Relaxed structures from a DFT study of these cases:
- an O vacancy with added H near the interface of amorphous Al2O3 on SnO(001)
- an O vacancy near the interface of amorphous Al2O3 on SnO(001)

They can include metastable forms and reference structures, such as a clean host or a free molecule. Learned potentials proposed many of the starting structures, and made any amorphous part.

A periodic cell (Al50HO123Sn48, net moment 1 μB), relaxed in r2SCAN+rVV10:
222
Lattice="10.7281 0 0 0 10.7281 0 0 0 28.4067" pbc="T T T"
Sn 7.014 2.042 1.735
Sn 4.453 4.703 1.727
Sn 9.87 4.784 1.718
Sn 7.091 7.431 1.702
Sn 9.635 10.182 1.718
Sn 1.672 2.108 1.768
Sn 1.758 7.515 1.894
Sn 4.227 10.082 1.93
O 8.464 3.419 2.759
O 3.155 6.116 2.843
O 8.53 6.106 2.836
O 5.647 8.709 2.847
O 0.291 8.86 2.847
O 5.59 0.669 2.883
O 0.234 0.805 2.87
O 3.1 3.418 2.926
O 5.845 6.029 2.859
O 0.492 6.173 2.913
O 8.342 8.792 2.906
O 2.899 0.74 2.991
O 8.262 0.754 2.959
O 5.779 3.346 2.955
O 0.409 3.486 2.976
O 2.972 8.773 3.156
Sn 7.167 4.729 4.015
Sn 9.742 7.473 4.042
Sn 4.362 2.073 4.111
Sn 9.693 2.121 4.055
Sn 1.782 4.771 4.09
Sn 4.456 7.357 4.101
Sn 6.991 10.095 4.071
Sn 1.537 10.184 4.138
Sn 7.112 1.938 6.515
Sn 1.752 1.966 6.523
Sn 4.54 4.609 6.525
Sn 9.905 4.644 6.511
Sn 1.802 7.326 6.521
Sn 7.165 7.303 6.517
Sn 4.368 9.974 6.522
Sn 9.727 10.005 6.517
O 0.338 0.627 7.63
O 5.7 0.577 7.633
O 3.171 3.28 7.643
O 8.535 3.287 7.602
O 3.209 5.964 7.631
O 8.572 5.973 7.644
O 5.743 8.625 7.623
O 0.373 8.672 7.615
O 3.014 0.598 7.686
O 8.377 0.609 7.71
O 0.482 3.308 7.72
O 5.852 3.261 7.728
O 5.896 5.942 7.686
O 0.534 5.99 7.693
O 3.067 8.642 7.749
O 8.428 8.65 7.717
Sn 4.435 1.921 8.824
Sn 9.794 1.95 8.808
Sn 1.857 4.634 8.82
Sn 7.227 4.612 8.813
Sn 4.485 7.287 8.818
Sn 9.845 7.316 8.816
Sn 1.685 9.995 8.815
Sn 7.048 9.979 8.82
Sn 1.843 1.78 11.215
Sn 9.992 4.431 11.202
Sn 4.672 4.478 11.242
Sn 1.953 7.177 11.237
Sn 7.183 7.193 11.243
Sn 9.789 9.908 11.223
Sn 7.179 1.806 11.279
Sn 4.437 9.85 11.3
O 0.388 0.483 12.336
O 3.291 3.115 12.316
O 8.679 5.827 12.324
O 0.427 8.514 12.324
O 5.758 0.47 12.432
O 0.592 3.142 12.437
O 8.634 3.146 12.367
O 0.647 5.835 12.413
O 3.32 5.809 12.367
O 5.82 8.527 12.418
O 8.428 0.449 12.468
O 3.068 0.461 12.475
O 5.948 3.152 12.527
O 6.006 5.831 12.452
O 8.499 8.487 12.525
O 3.125 8.495 12.55
Sn 9.932 7.152 13.31
Sn 2.003 4.427 13.481
Sn 4.497 1.811 13.609
Sn 9.894 1.818 13.578
Sn 7.324 4.485 13.586
Sn 4.563 7.145 13.632
Sn 1.732 9.878 13.59
Sn 7.111 9.867 13.604
O 10.495 4.546 15.594
Al 10.415 6.511 15.831
O 1.522 6.245 16.036
O 3.116 8.775 16.428
Al 1.404 4.507 16.453
O 0.119 8.182 16.654
O 8.964 6.049 16.905
Al 1.892 7.702 16.916
O 2.612 3.474 17.031
Al 9.558 4.375 17.072
O 8.894 0.041 17.296
O 0.595 1.566 17.316
O 8.663 2.967 17.587
Al 9.89 9.289 17.607
Al 3.899 9.766 17.573
O 5.842 4.043 17.691
Al 2.222 1.982 17.782
O 3.432 0.684 17.892
Al 9.718 1.511 17.851
O 0.314 4.684 18.028
O 8.335 8.536 17.973
O 5.682 9.399 17.985
Al 7.354 10.21 18.172
Al 6.995 2.978 18.38
Al 8.389 6.838 18.364
O 4.423 6.669 18.5
O 1.763 7.097 18.637
O 6.729 1.238 18.718
Al 5.762 5.148 19.031
O 6.805 6.633 18.965
Al 5.575 7.901 18.979
O 3.101 9.301 19.115
O 10.726 9.429 19.191
Al 0.527 5.894 19.324
O 9.59 1.213 19.579
O 9.488 6.179 19.579
O 2.248 1.93 19.655
Al 3.255 6.159 19.674
Al 3.056 0.271 19.798
O 7.107 4.07 19.835
Al 1.587 8.586 19.9
O 7.688 10.106 19.972
O 1.92 5.011 20.18
O 4.581 5.131 20.444
Al 9.553 10.079 20.429
Al 6.449 0.775 20.475
O 4.59 0.578 20.668
O 5.695 8.394 20.716
Al 2.142 3.298 20.755
O 0.567 7.293 20.767
Al 9.99 2.01 21.034
O 3.008 7.331 21.042
O 1.898 9.997 21.078
Al 9.473 6.703 21.331
O 8.96 8.472 21.313
O 6.273 2.278 21.478
O 0.6 3.039 21.515
Al 7.245 9.005 21.53
Al 7.268 3.857 21.589
O 10.06 0.407 21.829
O 8.884 3.141 21.842
O 3.572 3.152 21.812
Al 4.454 7.932 21.907
Al 4.634 1.777 21.988
O 7.933 5.803 21.983
Al 1.531 6.438 22.057
O 6.888 10.675 22.121
Al 4.334 4.829 22.227
O 10.64 5.569 22.289
O 4.968 6.488 22.729
Al 2.087 9.488 22.74
Al 10.246 3.87 22.826
O 2.626 5.261 22.932
O 6.035 4.318 23.035
O 3.853 9.22 22.969
Al 6.692 6.365 23.122
O 6.907 8.229 23.095
O 1.5 7.845 23.232
Al 10.519 0.61 23.533
Al 7.395 0.61 23.633
O 4.423 1.076 23.589
H 8.806 5.37 23.841
O 10.587 2.352 23.881
O 1.363 10.618 23.851
O 7.35 2.256 24.231
O 9.254 4.603 24.229
O 8.97 10.723 24.16
Al 4.662 9.95 24.381
Al 5.878 3.347 24.695
O 4.02 3.656 24.697
Al 2.669 4.811 24.676
O 7.19 6.574 24.825
O 6.428 10.372 24.835
Al 1.46 7.453 24.946
Al 6.937 8.409 24.899
Al 3.762 1.801 25.142
O 5.145 8.364 25.234
O 1.088 4.285 25.304
O 2.892 6.433 25.42
O 10.688 6.71 25.473
Al 0.499 2.515 25.565
O 2.11 1.822 25.705
O 3.626 10.604 25.675
Al 8.219 2.724 25.777
Al 10.132 5.017 25.774
O 1.416 8.911 25.831
Al 1.698 10.717 25.848
O 5.341 1.999 25.927
O 7.003 4.007 25.949
Al 9.129 10.537 25.939
O 10.69 0.622 25.975
O 8.471 8.821 25.995
O 9.783 3.29 26.35
Al 4.311 7.21 26.319
Al 7.073 5.702 26.373
Al 6.275 0.625 26.462
O 7.998 1.072 26.543
Al 9.594 7.534 26.676
O 8.796 5.936 26.842
O 5.55 6.213 26.965
O 3.404 8.224 27.448
Al 3.859 9.973 27.513
O 5.541 10.365 27.609
Al 1.574 8.672 27.655
O 2.098 10.402 27.697
O 10.629 8.185 27.875

A periodic cell (Al50HO123Sn48, charge -1), relaxed in HSE06+D3(BJ):
222
Lattice="10.7281 0 0 0 10.7281 0 0 0 28.4067" pbc="T T T"
Sn 7.202 1.79 1.798
Sn 10.075 4.523 1.795
Sn 7.348 7.174 1.781
Sn 9.913 9.896 1.787
Sn 1.857 1.823 1.859
Sn 4.653 4.449 1.852
Sn 2.042 7.18 1.906
Sn 4.463 9.79 1.935
O 8.639 3.178 2.864
O 6.097 5.783 2.939
O 5.935 8.455 2.928
O 0.591 8.566 2.918
O 5.791 0.408 2.97
O 0.446 0.524 3.017
O 8.467 0.51 3.025
O 3.267 3.12 3.028
O 0.736 5.877 3.014
O 8.776 5.856 2.963
O 8.624 8.543 3.01
O 3.104 0.452 3.066
O 5.951 3.097 3.07
O 0.577 3.205 3.084
O 3.432 5.776 3.091
O 3.271 8.491 3.276
Sn 9.882 1.851 4.112
Sn 7.379 4.478 4.078
Sn 10.026 7.21 4.09
Sn 7.223 9.841 4.102
Sn 4.551 1.775 4.154
Sn 1.984 4.485 4.174
Sn 4.713 7.12 4.18
Sn 1.808 9.869 4.185
Sn 1.882 1.783 6.581
Sn 7.237 1.765 6.572
Sn 4.662 4.428 6.583
Sn 10.025 4.477 6.568
Sn 1.952 7.148 6.58
Sn 7.32 7.131 6.572
Sn 4.523 9.796 6.582
Sn 9.885 9.834 6.57
O 3.155 0.42 7.747
O 5.837 0.4 7.708
O 0.474 0.456 7.705
O 3.284 3.099 7.717
O 8.648 3.122 7.666
O 0.67 5.825 7.746
O 3.35 5.779 7.711
O 6.035 5.767 7.731
O 8.714 5.803 7.733
O 5.907 8.447 7.688
O 0.537 8.499 7.675
O 8.515 0.443 7.761
O 0.599 3.14 7.771
O 5.967 3.084 7.793
O 3.223 8.466 7.813
O 8.59 8.488 7.781
Sn 9.92 1.787 8.837
Sn 7.347 4.442 8.849
Sn 4.562 1.745 8.864
Sn 1.979 4.461 8.853
Sn 4.633 7.112 8.853
Sn 9.995 7.153 8.853
Sn 1.835 9.823 8.854
Sn 7.201 9.807 8.855
Sn 10.029 4.37 11.241
Sn 1.897 1.73 11.277
Sn 7.222 1.721 11.331
Sn 4.704 4.397 11.314
Sn 2.001 7.128 11.284
Sn 7.208 7.1 11.286
Sn 9.84 9.86 11.254
Sn 4.477 9.768 11.365
O 0.429 0.45 12.343
O 0.464 8.469 12.335
O 3.333 3.057 12.398
O 8.678 3.071 12.381
O 0.676 5.803 12.407
O 3.361 5.754 12.399
O 8.72 5.753 12.351
O 3.117 0.396 12.513
O 5.805 0.371 12.471
O 8.477 0.372 12.5
O 0.638 3.104 12.46
O 6.047 5.731 12.496
O 5.855 8.424 12.454
O 8.534 8.416 12.497
O 5.997 3.051 12.568
O 3.159 8.434 12.61
Sn 9.966 7.104 13.309
Sn 2.016 4.402 13.534
Sn 9.947 1.767 13.606
Sn 7.374 4.402 13.621
Sn 1.765 9.823 13.635
Sn 7.168 9.775 13.626
Sn 4.546 1.732 13.657
Sn 4.592 7.071 13.684
O 10.424 4.619 15.593
Al 10.337 6.588 15.858
O 1.442 6.336 16.024
O 2.997 8.886 16.362
Al 1.291 4.618 16.514
O 0.011 8.275 16.622
O 8.854 6.12 16.851
Al 1.796 7.806 16.91
O 2.505 3.559 16.988
Al 9.459 4.45 17.064
O 8.804 0.127 17.288
O 0.461 1.713 17.293
Al 3.771 9.88 17.529
O 8.561 3.044 17.559
O 5.726 4.102 17.583
Al 9.769 9.36 17.611
O 3.295 0.795 17.822
Al 2.092 2.088 17.772
Al 9.611 1.591 17.894
O 8.202 8.613 17.893
O 5.557 9.493 17.893
O 0.196 4.813 18.014
Al 7.238 10.295 18.137
Al 6.869 3.05 18.316
Al 8.252 6.921 18.305
O 4.244 6.793 18.399
O 6.624 1.312 18.649
O 1.62 7.208 18.598
O 6.641 6.704 18.802
Al 5.627 5.211 18.928
Al 5.432 7.984 18.883
O 2.943 9.422 19.036
O 10.59 9.511 19.176
Al 0.396 6.025 19.326
O 9.357 6.304 19.516
O 9.512 1.298 19.613
O 2.118 2.037 19.619
Al 3.128 6.271 19.626
O 6.97 4.164 19.72
Al 2.915 0.37 19.768
Al 1.486 8.672 19.88
O 7.576 10.193 19.912
O 1.79 5.117 20.113
O 4.448 5.225 20.317
Al 6.343 0.861 20.429
Al 9.437 10.174 20.442
O 4.472 0.678 20.585
O 5.568 8.504 20.589
Al 1.979 3.414 20.73
O 0.435 7.387 20.719
O 2.879 7.486 20.945
O 1.758 10.12 21.003
Al 9.884 2.091 21.099
O 6.141 2.387 21.341
Al 9.293 6.783 21.295
O 8.818 8.561 21.275
O 0.468 3.162 21.522
Al 7.146 3.966 21.482
Al 7.104 9.102 21.461
O 3.45 3.275 21.704
O 8.746 3.263 21.75
O 7.75 5.891 21.765
Al 4.359 8.051 21.828
O 9.913 0.476 21.868
Al 4.516 1.909 21.877
Al 1.363 6.556 22.025
O 6.818 0.058 22.064
Al 4.201 4.927 22.119
O 10.461 5.704 22.265
O 4.82 6.565 22.577
Al 1.967 9.616 22.663
O 2.501 5.399 22.801
O 3.73 9.381 22.812
Al 9.993 4.03 22.86
O 5.913 4.425 22.876
O 6.647 8.287 22.948
Al 6.551 6.356 22.965
O 1.392 7.976 23.168
O 4.206 1.22 23.451
Al 7.312 0.677 23.625
Al 10.363 0.668 23.608
O 1.262 0.01 23.783
O 10.354 2.426 23.828
O 7.22 2.379 24.052
Al 4.49 10.158 24.227
O 8.839 10.711 24.223
O 9.007 4.547 24.26
O 3.926 3.845 24.526
Al 2.553 4.964 24.535
Al 5.806 3.502 24.6
O 6.864 6.584 24.652
Al 6.558 8.374 24.743
O 6.182 10.574 24.722
Al 1.358 7.595 24.885
Al 3.649 2.014 24.99
O 0.959 4.441 25.044
O 4.809 8.512 25.056
Al 8.301 3.113 25.368
O 2.775 6.55 25.353
O 10.61 6.87 25.427
Al 0.402 2.709 25.457
O 3.49 0.054 25.556
O 2.032 2.03 25.612
Al 9.973 5.198 25.605
Al 1.611 0.176 25.741
O 10.657 0.867 25.83
O 5.203 2.199 25.778
O 6.91 4.163 25.846
O 1.366 9.067 25.764
Al 9.107 0.046 26.04
H 7.438 8.7 25.982
Al 4.202 7.319 26.223
Al 6.21 0.869 26.311
Al 6.996 5.881 26.253
O 7.916 1.339 26.369
O 9.777 3.49 26.36
O 8.705 6.171 26.773
O 5.472 6.395 26.908
Al 9.773 7.657 26.868
O 9.305 9.31 26.858
Al 3.815 10.151 27.275
O 3.402 8.389 27.393
Al 1.63 8.787 27.508
O 5.389 0.022 27.553
O 2.079 10.525 27.651
O 0.39 7.716 28.037
